Cl loss from SiH3Cl* to form SiH3* and Cl* on the Si-terminated (112) facet of tetragonal-phase MoSi2 already carrying 16.9 Si adatoms per nm², lateral cell area: 1.24 nm² by RPBE//rev-vdW-DF2 (remark: not checked against measurements; the surface itself rearranges; the layer rearranges into a lower form than its reference; the layer has a lower arrangement that the search missed) => reaction energy with each species adsorbed separately -1.53 eV
amorphous In-Ga-Zn-O (In:Ga:Zn = 2:1:1), In atom (with a share of the trapped electrons; neighbours O at 2.05, 2.12 and 2.16 Å; nearest metal Ga at 2.69 Å; 1.92 Å from the defect) at an O vacancy (charge 0; the missing O was bonded to 1 In, 1 Ga and 1 Zn; nearest metals Ga at 1.5 Å, In at 1.9 Å, Zn at 2.5 Å, Ga at 3.4 Å and Zn at 3.5 Å) by HSE06 on r²SCAN geometries (remark: such values missed their lab check, which had only other elements; a learned potential made the glass; the sign means little, as η is near 1) => nuclear quadrupole interaction constant C_Q(¹¹⁵In) -197 MHz, EFG asymmetry parameter η 0.98
butanal adsorbed on amorphous Si3N4 with 4.3 NH2 and 4.3 NH per nm², coverage 0.86 per nm², intact by r²SCAN+rVV10 (remark: not checked against measurements; one small patch, and a learned potential made the glass; the surface is metastable, as it has a lower form; at best metastable, as a reacted form is lower in r2SCAN+rVV10) => adsorption energy E_ads (negative = exothermic) -0.80 eV
solid Al(C4H14BN2)2H (C4H14BN2 has SMILES CN(C)[BH2-]N(C)C), molecular crystal, space group Pnn2, 2 formula units per primitive cell, an ordered model of a disordered crystal by r²SCAN-D4//rev-vdW-DF2 (remark: the same calculation in rev-vdW-DF2 missed its lab check on differences between like compounds; melting and decomposition are ignored; this method overstates metal-organics' vapor pressures, on average over tenfold) => log10 of the 25 °C saturation vapor pressure in Pa -1.0, log10 of the 100 °C saturation vapor pressure in Pa 2.2, log10 of the 150 °C saturation vapor pressure in Pa 3.7, log10 of the 200 °C saturation vapor pressure in Pa 4.9, T_subl at p_sat = 1 Torr 371 K
wurtzite AlN alloyed with Ca and Si at 16.7% and 16.7% of the cation sites, respectively, zero external stress, random alloy modelled by one Al32Ca8Si8N48 SQS by HSE06 (remark: not checked against measurements) => lattice parameter a 3.182 Å, cell parameter c 5.077 Å
gas-phase oxidative addition Ir(MeCp) + HCl → IrH(MeCp)Cl by PW6B95-D3(BJ)//ωB97X-D3(BJ) (remark: the same calculation in ωB97M-V missed its lab check on transition metals' reaction enthalpies; strong spin-orbit coupling is left out) => heat of reaction ΔH at 298 K -346.7 kJ mol⁻¹
antipolar orthorhombic Pbca ZrO2 with a gadolinium cation fraction of 6.25% and a compensating oxygen-vacancy concentration of 1.56% of O sites, epitaxially strained to the (001) plane of the polar phase at +2% biaxial strain, in its own lowest-energy orientation, single Zr30Gd2O63 SQS by r²SCAN+rVV10 => mean q_B(Gd) 2.20 e, mean q_B(Zr) 2.69 e, mean q_B(O) -1.35 e
bare NiAl(110), F atom (in C4F4; bonded to C; F-C 1.37 Å; one of 2 alike) of reacted hexafluorobutadiene (split into 2 × F (on Al) and C4F4 (on Al and Ni)), coverage 1.08 per nm² by PBEsol ΔSCF on r²SCAN+rVV10 geometries (remark: not checked against measurements; other products may be lower) => F 1s binding energy plus the adsorbate-free surface's work function, minus the 1s binding energy of F bonded to C in gaseous C4F6 at 1.31 Å from its heavy neighbor -4.26 eV
(0001) surface of graphite, one impact of a neutral 14 eV Ar atom, 60° off-normal incidence, aimed along a line 1.80 Å from one top-layer C atom and 0.95 Å from another, substrate temperature 0 K by r²SCAN molecular dynamics (remark: one trajectory, not a mean) => final E_k(remaining atoms) at t = 191 fs 2.52 eV, potential energy change at the end of the simulation (191 fs) 1.22 eV, energy lost to the surrounding solid (modeled as damping) by the end of the simulation at 191 fs 0.82 eV
the gas-phase reaction Al(N(CH3)2)2Cp → Al(N(CH3)2)Cp + N(CH3)2 by RPBE//PBE0-D3(BJ) (remark: not checked against measurements) => ΔH_rxn at 298 K 268.9 kJ mol⁻¹
methylated amorphous SiO2 with 2.8 × 10¹⁴ Si-CH3/cm² and 1.4 × 10¹⁴ OH/cm² (SiOCH model), reaction O-H* + Ru(tmm)(CO)3 → O-Ru(CO)3(tmm·H)* (Ru(tmm)(CO)3 = tricarbonyl(trimethylenemethane)ruthenium) at a full inhibitor layer of butyl(dimethylamino)dimethylsilane (bound by SiMe2(nBu)(NMe2) + H* → SiC6H15* + C2H7N; 0.7 per nm²), A = 1.45 nm², P = 10 Pa by transition-state theory on rev-vdW-DF2//r²SCAN+rVV10 (remark: not checked against measurements; a higher saddle may lie on the way; an unconfirmed saddle; one patch of a glass that a learned potential made; the slab may have a lower form; with estimated vibrations) => Arrhenius activation energy referenced to the adsorbed state at 250 °C 1.52 eV, common logarithm of the forward reaction rate coefficient (per second, from the adsorbed state) at 250 °C -1.6, log k_b (base 10, backward reaction, s⁻¹) at 250 °C 6.0, log10(r_fwd / s⁻¹) per site at 250 °C, reverse reaction neglected -11.0
amorphous InGaZnO4 with 6.9 OH/nm², (dimethylamino)trimethylsilane adsorbed, A = 1.16 nm², P = 10 Pa by transition-state theory on HSE06-D3(BJ)//r²SCAN+rVV10 (remark: not checked against measurements; one patch of a glass that a learned potential made; the slab has a lower form) => log10 of the equilibrium fractional coverage by the intact molecule at 250 °C, ignoring reactions -5.5
clean Ru(0001) surface, O atom (in CHO2; bonded to H and C) of reacted HCOOH (split into CHO2 (on Ru) and H (on Ru)), adsorbate coverage of 0.99 per nm² by r²SCAN+rVV10 (remark: other products may be lower) => bond distance R(O–H) 0.97 Å, bond distance R(O–C) 1.33 Å, z coordinate relative to the highest non-hydrogen atom of the slab without adsorbate 3.0 Å
the reaction Mo(NH)Cl3* → MoCl3* + NH* on Mo/N-terminated β-Mo2N(001) by harmonic transition-state theory on RPBE//rev-vdW-DF2 (remark: a much lower path may exist) => common logarithm of the rate constant of the back reaction in s⁻¹ per site, at 300 °C and unit coverages 4.1
4H-SiC, O(C)–O(C) center, 4H polytype, charge -1, spin 1/2, on the hexagonal site of C and the hexagonal site of C, about C1 symmetry, nucleus: O with 3 Si at 1.74 to 1.93 Å, part of the defect, 3.97 Å from the atom with the most spin by HSE06 => ¹⁷O A_iso -14.0 MHz, ¹⁷O anisotropic HFCC A_aniso (A∥ = A_iso + 2A_aniso) -0.49 MHz, ¹⁷O NQCC 6.90 MHz, EFG asymmetry parameter η 0.33, integrated spin magnetization in the atom's Voronoi volume 0.005 electrons, net s-electron spin within the atom's projector augmented-wave sphere 0.001 electrons
CuAl2 (I4/mcm), Fe(Cu) center by RPBE on r²SCAN geometries => local magnetic moment on Fe 0.0 μB
C54 TiSi2 (Fddd), Pt on Ti's site by RPBE (remark: not checked against measurements) => trace of the relaxation volume tensor -1.0 Å3, biaxial strain coefficient of the formation energy, (001) plane, tensile strain positive 6 meV/%, formation energy change per unit tensile strain under [100] uniaxial stress 27 meV/%
hydroxylated wurtzite ZnO(0001) with a bridging OH density of 5.6 × 10¹⁴ cm⁻², W atom (in F5W; bonded to 5 F, and to 2 O of the surface) of the adsorbed product of the step O-H* + WF6 → O-WF5* + HF, adsorbate coverage of 0.92 per nm² by HSE06 ΔSCF on r²SCAN+rVV10 geometries (remark: its lab check passed, but had no case like this; the slab has an unscreened polarization field; the slab's own field lowers the top's lines by roughly 0.2 eV against the substrate's; its calibration, in a metal, may not carry over; the product may have lower forms; less sure, as electrons probably drifted into a level that the hole pulls down; functionals disagree widely; less sure for a transition metal in a compound) => BE(W 4f7/2) relative to E_vac of the surface prior to adsorption (single-line experimental calibration) 40.06 eV
Ge (Fd-3m), Ge-site B impurity at the 30-degree Shockley partial dislocation, Burgers vector 1/6⟨112⟩, line along ⟨110⟩, glide plane (111), core structure: glide set, with its core atoms paired along the line, one defect per 16.1 Å of line by dielectric-dependent r²SCAN hybrid on r²SCAN geometries (remark: the same calculation in r2SCAN missed its lab check in Si; an electronic state is unsure) => defect–dislocation interaction energy at defect charge q = -1, with attraction counted as positive 0.25 eV
dissociative electron ionisation of an isolated SiCl(NH2)3 molecule giving neutral Si(NH2)3, Cl⁺ and 2 outgoing electrons by B2GP-PLYP-D3(BJ)//ωB97X-D3(BJ) (remark: not checked against measurements) => thermochemical threshold at 0 K 17.94 eV
gaseous PCl2(NHtBu), name: (tert-butylamino)dichlorophosphine by binary-encounter-Bethe (BEB) theory on Hartree-Fock orbitals with an ωB97M-V threshold (remark: not checked against measurements) => total electron impact ionisation cross-section at 70 eV 21.3 Å², total electron impact ionisation cross-section at 100 eV 20.7 Å², total electron impact ionisation cross-section at 200 eV 16.3 Å², total electron impact ionisation cross-section at 500 eV 9.48 Å², total electron impact ionisation cross-section at 1000 eV 5.72 Å²
gas-phase dissociation B(OiPr) → B + OiPr by CCSD(T)//ωB97X-D3(BJ) (remark: not checked against measurements) => bond strength (BDE, 0 K) 6.29 eV
surface reaction NH2* + O* ⟶ NH* + OH* on the Ir(111) slab by harmonic transition-state theory on rev-vdW-DF2 (remark: this method missed its lab check on barriers) => log10 of the forward rate coefficient in s⁻¹ per surface site at 200 °C, for unit coverages of the reactants 3.0, log10 of the forward rate coefficient in s⁻¹ per surface site at 300 °C, for unit coverages of the reactants 4.8, log10 of the forward rate coefficient in s⁻¹ per surface site at 400 °C, for unit coverages of the reactants 6.0, common logarithm of the rate constant of the back reaction in s⁻¹ per site, at 300 °C and unit coverages 4.7
SiMe3(NMe2) adsorbed on fluorinated bixbyite In2O3(111), with 3.4 bridging F per nm², coverage 0.56 per nm², intact by r²SCAN+rVV10 (remark: not checked against measurements) => adsorption energy E_ads (negative = exothermic) -1.38 eV
Si (Fd-3m), Si-site Pb impurity at the 30-degree Shockley partial dislocation, Burgers vector 1/6⟨112⟩, line along ⟨110⟩, glide plane (111), core structure: glide set, with its core atoms paired along the line, one defect per 15.4 Å of line by dielectric-dependent r²SCAN hybrid on r²SCAN geometries (remark: the same calculation in r2SCAN missed its lab check) => defect–dislocation interaction energy at defect charge q = 0, with attraction counted as positive 0.42 eV
methylated silica glass (SiCOH) with three Si atoms per methyl group (simulation cell Si30C10O55H30), reaction Si-O + HF → Si-F + H-O of one molecule with one Si-O bond, single typical site: bond length 1.61 Å, Si under attack with 4 O neighbors, departing O with 2 Si neighbors and a bond angle of 132° by r²SCAN+rVV10 (remark: not checked against measurements; the glass is a bond-switching model) => insertion energy of the intact molecule from the gas phase to a site beside the bond in the empty glass -0.45 eV
bare RuAl(110), Si atom (in SiH; bonded to H, and to 2 Ru of the surface) of reacted SiH2 (split into SiH (on Ru) and H (on Ru)), coverage 1.00 per nm² by r²SCAN+rVV10 (remark: other products may be lower) => bond distance R(Si–H) 1.50 Å, r(Si_ads–Ru_surf) 2.27 Å, z coordinate relative to the highest non-hydrogen atom of the slab without adsorbate 1.8 Å
Be-doped polar orthorhombic ZrO2 (Pca2₁) with Be on 3.12% of cation sites and charge-compensating vacancies on 1.56% of O sites, biaxially strained (0%) (001) film, one Zr31BeO63 special quasi-random supercell, monodomain state, direction 1 the long axis and direction 3 the polar axis, with P measured from fluorite by LDA (remark: not checked against measurements) => elastic constant C44 79 GPa, elastic constant C55 78 GPa, elastic constant C66 114 GPa
reaction Mo(PhMe)* + O* → Mo* + cyclo[C(CH3)(O)CHCHCHCHCH]* on Mo(110) by optB88-vdW//rev-vdW-DF2 (remark: this method puts whole depositions too far uphill) => reaction energy with each species adsorbed separately 1.74 eV
Hacac adsorbed on Al/Ir-terminated IrAl(110), Hacac: acetylacetone (enol) by rev-vdW-DF2 => ΔE_ZPE,ads 0.03 eV, adsorbate net charge from Bader charge analysis -0.94 e, adsorbate-induced work function change, one adsorbate per 1.02 nm² -0.83 eV, highest harmonic vibrational frequency of the adsorbate 3392 cm-1
Si–Si bond scission by HF2⁻ in water for the silicon model cluster Si(SiH3)2(OH)–SiH3, plus 6 explicit H2O, etchant conc. 1 M, proceeding associatively by PBE0-D3(BJ)/SMD//B3LYP-D4 (remark: this method missed its lab check) => ΔG_RC relative to isolated reactants (T = 25 °C) 14.6 kJ mol⁻¹, Gibbs energy of activation Δ‡G for TS1 measured from the isolated reactants (formation of the Si-F bond, 25 °C) 65.1 kJ mol⁻¹, G_rel of the intermediate (adduct, 25 °C, separated reactants as reference) 51.4 kJ mol⁻¹, free energy of the second transition state (Si–Si bond breaking with hydrogen transfer) with respect to the isolated reactants at 25 °C 87.8 kJ mol⁻¹, G_rel of the product complex (25 °C, reference: infinitely separated reactants) -53.8 kJ mol⁻¹
dissociation of gaseous CoH into Co and H atoms by ωB97M-V//ωB97X-D3(BJ) (remark: not checked against measurements; the double hybrid and the other functionals disagree) => bond strength (BDE, 0 K) 2.83 eV